PET-OMAD-S (machine-learned potential) run on NaCdC12 (space group P6/mmm) (remark: without LO-TO splitting) finished: highest phonon wavenumber at q = 0 (without LO–TO splitting) = 1467 cm⁻¹
EAM (force field) run on TiTa (space group Cmmm), -1.2% uniaxial strain along [100] (remark: without LO-TO splitting) finished: highest phonon wavenumber at q = 0 (without LO–TO splitting) = 245 cm⁻¹
DFT-r2SCAN run on ZrVC2 (space group R-3m) (remark: without LO-TO splitting) finished: highest phonon wavenumber at q = 0 (without LO–TO splitting) = 696 cm⁻¹
PET-OMat-S (machine-learned potential) run on Pt3TeO6 (space group R3) (remark: without LO-TO splitting) finished: highest phonon wavenumber at q = 0 (without LO–TO splitting) = 542 cm⁻¹
GFN1-xTB (tight binding) run on ordered PbS0.125Se0.875 (space group Amm2) (remark: without LO-TO splitting) finished: highest phonon wavenumber at q = 0 (without LO–TO splitting) = 224 cm⁻¹
PET-OMat-S+D3(BJ) (machine-learned potential) run on FeB2 (space group Pnma) (remark: without LO-TO splitting) finished: highest phonon wavenumber at q = 0 (without LO–TO splitting) = 964 cm⁻¹
SevenNet-l3i5 (machine-learned potential) run on Na2Ge2Cl3Br3 (space group P-4m2) (remark: without LO-TO splitting) finished: highest phonon wavenumber at q = 0 (without LO–TO splitting) = 184 cm⁻¹
DFT-PBEsol run on tetragonal perovskite PbTiO3, -2.4% biaxial strain in the (001) plane (remark: without LO-TO splitting) finished: highest phonon wavenumber at q = 0 (without LO–TO splitting) = 726 cm⁻¹; vs lab value: unstrained PbTiO3 (tetragonal, P4mm): highest zone-centre phonon 794 cm⁻¹ (single crystal, A1(LO3) mode, Raman)